First-principles data

When Ga2AlInP3As (Cm) is calculated with DFT-PBEsol, the shear modulus (VRH average) is 42.20 GPa, the modulus of elasticity (Hill average) is 106.9 GPa, the enthalpy of mixing ΔH<sub>mix</sub> from the Cmm2 end members Ga<sub>2</sub>Al<sub>2</sub>P<sub>3</sub>As and Ga<sub>2</sub>In<sub>2</sub>P<sub>3</sub>As is 4.562 meV atom⁻¹, the Poisson's ratio (Voigt–Reuss–Hill average) is 0.267, the H<sub>V</sub> (empirical estimate) is 6.372 GPa and the aggregate compressional wave velocity V<sub>P</sub> is 5.600 km s⁻¹.